Computed values

Q: What does r2SCAN give for Cu₂InGa₄ (C2/m, monoclinic) (at the lattice parameters of Ag₂InGa₄)?
A: The density of states within about 0.2 eV of the Fermi level is 0.362 states/eV per atom.

Q: What does HSE06 give for ZrNbGe2 (P-6m2) (at 5 GPa)?
A: The density of states within about 0.2 eV of the Fermi level is 0.391 states/eV per atom and the mean Fermi velocity is 6.775 10⁵ m/s.

Task: estimate the rev-vdW-DF2 result for SnSi4C3Ge2 (Imm2) (+1% biaxial strain in the (100) plane).
Answer: density of states within about 0.2 eV of the Fermi level 0.170 states/eV per atom, energy relative to the unstrained cell 0.846 meV/atom and mean in-plane stress, positive in tension 0.943 GPa

Task: estimate the WC result for Zr₃Ni₃Al₂Ga (Amm2, orthorhombic).
Answer: density of states within about 0.2 eV of the Fermi level 0.498 states/eV per atom

Task: estimate the MN15-L result for Pt (Fm-3m).
Answer: density of states within about 0.2 eV of the Fermi level 1.743 states/eV per atom and mean Fermi velocity 4.210 10⁵ m/s

Task: estimate the HSE12s result for Mg₂Y₃Al (P3̄m1, trigonal) (at the lattice parameters of Mg₂Y₃In).
Answer: density of states within about 0.2 eV of the Fermi level 0.741 states/eV per atom

Task: estimate the MS1 result for Y₃Co₂Pb₃ (C2/m, monoclinic).
Answer: density of states within about 0.2 eV of the Fermi level 0.624 states/eV per atom

Q: What does OFR2 give for Sc₂Sb₂Se₃Te₃ (Imm2, orthorhombic) (remark: doubtful)?
A: The density of states within about 0.2 eV of the Fermi level is 0.489 states/eV per atom.

Task: estimate the HSE06 result for HgSe (P6₃/mmc, hexagonal) (remark: doubtful).
Answer: density of states within about 0.2 eV of the Fermi level 0.236 states/eV per atom

Task: estimate the LDA result for Au₄Ga₃Bi₃ (P3m1, trigonal).
Answer: density of states within about 0.2 eV of the Fermi level 0.417 states/eV per atom

Task: estimate the HSE06 result for Ag₃Zn (Fm3̄m, cubic) (at the lattice parameters of Li₃Zn).
Answer: density of states within about 0.2 eV of the Fermi level 0.236 states/eV per atom and mean Fermi velocity 15.84 10⁵ m/s

Q: What does r2SCAN give for Mn₃CoIn₄ (P4/mmm, tetragonal)?
A: The density of states within about 0.2 eV of the Fermi level is 0.642 states/eV per atom, the spin polarisation near the Fermi level is -49.72 % and the largest spin moment on one atom is 3.836 μB.

Task: estimate the HSE06 result for Nb₃Mo₂Al (P4/mmm, tetragonal).
Answer: density of states within about 0.2 eV of the Fermi level 0.376 states/eV per atom, shear modulus (Hill average) 87.62 GPa, Young's modulus (Hill average) 229.4 GPa, elastic constant C11 365.5 GPa, elastic constant C12 123.8 GPa and elastic constant C13 130.2 GPa

Q: What does r2SCAN give for Co₃Ru₇ (C2/m, monoclinic)?
A: The density of states within about 0.2 eV of the Fermi level is 1.019 states/eV per atom.

Q: What does r2SCAN give for SrCaPd2Al4Si2 (C2) (-1.2% biaxial strain in the (100) plane)?
A: The density of states within about 0.2 eV of the Fermi level is 0.263 states/eV per atom and the mean in-plane stress, positive in tension is -1.964 GPa.

Task: estimate the rVV10 result for Mn₂CoS₂O₄ (Cm, monoclinic) (-0.8% axial strain in the [010] direction).
Answer: density of states within about 0.2 eV of the Fermi level 0.415 states/eV per atom, spin polarisation near the Fermi level 78.46 %, largest spin moment on one atom 2.585 μB, energy relative to the unstrained cell 0.109 meV/atom and uniaxial stress, positive in tension -0.738 GPa